Ge2BiSbTe5 (Cm, No. 8) by PBEsol (remark: doubtful: the cell and its end members may not have kept one structure) -> formation energy referenced to the Cm phases of Ge2Sb2Te5 and Ge2Bi2Te5 0.788 meV atom⁻¹
Ge4Bi3SbTe10 (Pm, No. 6) by revPBE (remark: doubtful: it includes the strain energy of another functional's geometry) -> formation energy referenced to the Cm phases of Ge2Sb2Te5 and Ge2Bi2Te5 -0.304 meV atom⁻¹